Task: estimate the r²SCAN result for interstitial C next to interstitial N in diamond cubic Si [Fd-3m] (net spin 1 μB at charge 0 and 0 μB at charge -1) (remark: such values missed their lab check).
Answer: emission width at 0 K (hole capture at charge -1) 0.12 eV

Task: estimate the HISS result for substitutional tin (Sn_Ga) near the interface in an amorphous HfO₂-on-InGa₃Zn₂O₈ stack, both layers amorphous (1.4 Å into the amorphous InGa3Zn2O8 from interface 1, at a site bonded to 5 O) (remark: one site in one model; shallow levels aren't counted; includes a wider rearrangement of the stack; a lower state of another sort isn't counted).
Answer: stable charge across the gap of amorphous InGa3Zn2O8 1 e

Q: What does r²SCAN give for Hf substituting for Si paired with an O-site vacancy (HfSi–VO) in alpha-quartz O₂Si [P3₂21, #154] (charge +2, atom: O with 3 Si at 1.77 to 1.84 Å, 1.8 Å from the defect)?
A: The Bader charge of O (ground state) is -1.65 e and the change in the Bader charge of O (from the perfect crystal) is -0.03 e.

Task: estimate the DD-PBE0 on HSE06 geometries result for Ga substituting for Hf paired with Ta substituting for Hf (GaHf–TaHf) in ordered Hf₀.₅Zr₀.₅O₂ [Pc, #7] (polar orthorhombic phase, Hf and Zr in alternate (001) planes, charge +1, spin 1/2, about C1 symmetry, nucleus: Ta with 7 O at 1.92 to 2.27 Å, part of the defect, 4.22 Å from the atom with the most spin) (remark: transition-metal guests' couplings missed their lab check; a lower, rearranged state exists; the PAW potential made test molecules' isotropic parts too large; the isotropic part lacks core polarization).
Answer: isotropic ¹⁸¹Ta hyperfine coupling a 0.21 MHz

Task: estimate the HSE06 result for a Ge dangling bond (backed by three Ge) near the interface of SiO2 on Ge(001) (0.7 Å into the Ge from interface 1) (remark: one site in one model; this method missed its lab check).
Answer: isotropic Ge-73 hyperfine coupling of the atom with the most spin (charge state 0) -165.9 MHz

Q: What does transition-state theory with Eckart tunneling on ωB97M-V//ωB97X-D3(BJ) give for the gas-phase ligand exchange TaF5 + BBr3 → TaBrF4 + BBr2F (remark: not checked against measurements; part of the path wasn't followed, so the barrier may be higher; overstated, as the saddle lies below the reactants)?
A: The log10 of the rate constant in cm³ molecule⁻¹ s⁻¹ (100 °C, high-pressure limit) is -13.4, the log10 of the rate constant in cm³ molecule⁻¹ s⁻¹ (200 °C, high-pressure limit) is -13.7, the log10 of the rate constant in cm³ molecule⁻¹ s⁻¹ (300 °C, high-pressure limit) is -13.9 and the log10 of the rate constant in cm³ molecule⁻¹ s⁻¹ (400 °C, high-pressure limit) is -14.0.

Task: estimate the r²SCAN result for a Ga atom (bonded to 5 O; 3.71 Å from the defect) at interstitial H (charge -1; as a hydroxyl; nearest metals Ga at 2.3 Å, Ga at 2.5 Å, Ga at 2.6 Å, Ga at 2.7 Å and Ga at 2.7 Å) in amorphous In-Ga-O with In:Ga = 1:5 (remark: not checked against measurements; a learned potential made the glass; metals trap two of the electrons, and in HSE06 such forms are almost never as stable as charge +1; includes a lasting rearrangement of the glass; without the cell's charged background, about 0.2 eV higher per unit of positive charge; with the core hole its sign may differ).
Answer: initial-state Ga 1s binding-energy shift (relative to its element's mean in the defect-free film) 0.26 eV and initial-state Ga 1s binding-energy shift (relative to the same atom without the defect) 0.16 eV

Task: estimate the LAK with a full core hole on r²SCAN geometries result for an O atom (neighbours Ga at 1.83 Å (which has 4 O), Zn at 1.97 Å (4 O), In at 2.20 Å (6 O)) in a-In–Ga–Zn–O with cation ratio In:Ga:Zn = 1:3:2 (defect-free, quenched sample 8, 1 eV broadening, energy scale calibrated to ZnO's measured peak) (remark: not checked against measurements; a learned potential made the glass).
Answer: peak cross-section of the O K-edge absorption (1st of 3 peaks) 0.98 Mb, peak cross-section of the O K-edge absorption (2nd of 3 peaks) 0.78 Mb and peak cross-section of the O K-edge absorption (3rd of 3 peaks) 0.46 Mb